First-principles data

Formula	Space group	Case	Functional	Result
potassium manganese oxide K6MnO4	#186	-	HSE06	theoretical widest DOS gap near the Fermi level EF 1.322 eV; theoretical E_gap (HOMO-LUMO) 1.322 eV; maximum spin magnetic moment on a single atom 3.888 μB
wurtzite GaN	P63mc	Zn substituting for Ga, 1 in 18	PBEsol	cell parameter a 3.182 Å; c lattice constant 5.202 Å; mean dopant–neighbour distance over the 4 closest atoms 2.004 Å; relative variation of the volume per atom 0.236 %